DFT results

r2SCAN run on EuSbO2I (space group Cmcm) finished: largest atomic moment = 6.75 μB, magnetisation = 0.75 T, lead of parallel spins over the best other order = 2 meV per magnetic atom
r2SCAN+rVV10 run on rhombohedral Te2TiTl (space group R3m, No. 160) (remark: the magnetic order is undecided) finished: largest atomic moment = 0.83 μB, magnetisation = 0.10 T, size of the spin polarisation at Fermi level = 37 %, lead of parallel spins over the best other order = 1.8 meV per magnetic atom
r2SCAN+U run on BeMnSiO4 (space group I-4) finished: largest atomic moment = 4.19 μB, magnetisation = 0.00 T, lead of parallel spins over the best other order = -6.5 meV per magnetic atom
r2SCAN+U run on Mn2FeCl6 (space group P42/mnm) finished: largest atomic moment = 4.49 μB, magnetisation = 0.00 T, lead of parallel spins over the best other order = -31 meV per magnetic atom